compound & space group & system & functional & remark & result \\
\hline
MnNb & R$\bar{3}$m & - & PET-OMat-S (machine-learned potential) & - & elastic constant C44 29.07 GPa; Poisson's ratio (Hill average) 0.434; longitudinal speed of sound in a polycrystal 5.256 km/s; transverse speed of sound in a polycrystal 1.796 km/s; elastic Debye temperature 246.8 K \\
wolframite-type WZnO$_4$(001) & - & 10.0 Å thin film & HSE06@PBE & - & electron affinity 3.83 eV \\
mitrofanovite Pt$_3$Te$_4$ & - & neutral missing platinum atom ($\mathrm{v_{Pt}}$) (next to 6 Te), 28-atom simulation cell, Te-rich chemical potentials & DFT-PBEsol & doubtful: it includes the strain energy of another functional's geometry & formation energy 1.93 eV \\
BiAgPI(11$\bar{2}$0) & R3m & 4.1 Å thin film & hybrid DFT (HSE06) & - & electron affinity 3.63 eV \\
ordered Ge$_{0.5}$Si$_{2.5}$N$_4$ & I$\bar{4}$ & aluminum replacing silicon ($\mathrm{Al_{Si}}$) (site 2 of 2), x_Al = 10% & MS2 & - & net spin moment of the cell 1 μB; largest spin moment on one atom 0.071 μB \\
GaAl4As4Sb & Cm & - & DFT-PBE & - & lattice constant a 7.149 Å; lattice constant b 4.129 Å; lattice constant c 17.03 Å \\
Cd$_6$Se$_3$Te$_2$S & Cm & - & DFT-PBE & doubtful: it includes the strain energy of another functional's geometry & formation energy -0.56 eV per atom \\
ordered InP$_{0.5}$As$_{0.5}$(11$\bar{2}$0) & R3m & 4.2 Å thin film & DFT (r2SCAN) & - & ionization potential 5.44 eV \\